DFT results

ordered Cu2MgSi0.5Ge0.5Se2S2 (Amm2) by hybrid DFT (HSE06) -> density ρ 4.235 g/cm^3, mean nearest-neighbor separation 2.292 Å, unit-cell edge length a 7.845 Å, unit-cell parameter b 7.896 Å, c-axis length 10.73 Å, mean bond length at the S site for 4-fold coordination 2.330 Å
molybdenite (MoS2) (P63/mmc) by DD-PBE0 -> calculated maximum gap around the Fermi energy 1.294 eV, calculated E_gap (HOMO-LUMO) 1.294 eV
Sr2TaNb4O9 (P4/mmm) by BEEF-vdW -> DOS near EF (about ±0.4 eV) 0.213 states/eV per atom
BaPtPdIn2 (P4/nmm) by r2SCAN+SOC -> DOS near EF (about ±0.4 eV) 0.524 states/eV per atom
CaIrGaAl (R3m), (11-20) facet, 8.5 Å film by DFT (r2SCAN) -> DOS near EF (about ±0.2 eV) 0.677 states/eV per atom
Ti6C5O (C2/m) by hybrid DFT (HSE06) -> calculated VBM–CBM gap 0.00 eV
Ta2Mo5 (R-3m), (10-11) facet, 11.4 Å film by DFT (PBEsol) -> surface energy σ 3.54 J/m²
LaPdGeN (P4/nmm), (100) facet, 3.9 Å film by DFT (r2SCAN) -> mean nearest-neighbor separation 2.156 Å, film thickness t from the outermost nuclear positions 2.585 Å, shortest nearest-neighbor distance 1.952 Å